First-principles data

With r2SCANh, we obtain for Ge2ON2 (space group Cmc2_1, no. 36) a theoretical electronic band gap of 4.31 eV.

With r2SCAN+rVV10, we obtain for FeMn2SbO6 (space group R3, no. 146) a formation enthalpy of -1.84 eV/atom.

With mBJ, we obtain for HfNiS2 (space group Pnma, no. 62) a theoretical TB-mBJ direct–fundamental bandgap difference ΔE_g of 0.05 eV.

With r2SCAN+rVV10, we obtain for Bi2MgCaCs2 (space group Ibam, no. 72) a magnetization M of 0.00 Bohr magnetons per atom.

With DFT (r2SCAN), we obtain for Ti2Sr2Sb2OF2 (space group I4/mmm, no. 139) an atomic volume of 19.8 A^3/atom.

Calculations on half-Heusler NiDySb with DFT (PBE) (remark: 4f levels left out) yield a theoretical minimum direct energy gap of 1.17 eV.

Calculations on Ni5O8 (space group R-3m, no. 166) with DFT (r2SCAN) yield an atomic volume of 9.7 A^3/atom.

Calculations on colquiriite-type VCaLiF6 (space group P-31c, no. 163) with DFT (r2SCAN) yield a formation enthalpy of -3.59 eV/atom.

Calculations on Zn2MgN2 (space group P-3m1, no. 164) with DFT (r2SCAN) yield a magnetization M of 0.00 Bohr magnetons per atom.

Calculations on ScPdGe (space group P-62m) with DFT (PBE) yield a magnetization M of 0.00 Bohr magnetons per atom.

Calculations on Ruddlesden-Popper Al2La2SrO7 (space group I4/mmm, no. 139) with DFT (r2SCAN) yield a magnetization M of 0.00 Bohr magnetons per atom.

Calculations on GaCa6SiN2 (space group P4/mmm, no. 123) with DFT (r2SCAN) yield a bulk modulus B_0 of 58 GPa.

Calculations on ScYF6 (space group P-1, no. 2) with DFT (r2SCAN) yield an atomic volume of 12.1 A^3/atom.

Calculations on RuTeSe (space group Pmn2_1, no. 31) with DFT (r2SCAN) yield an atomic volume of 20.8 A^3/atom.

Calculations on TaLiO2 (space group P6_3/mmc, no. 194) with HSEsol yield an atomic volume of 9.3 A^3/atom.

With hybrid DFT (HSE06), we obtain for BiLaBa2O6 (space group R-3, no. 148) an atomic volume of 16.9 A^3/atom.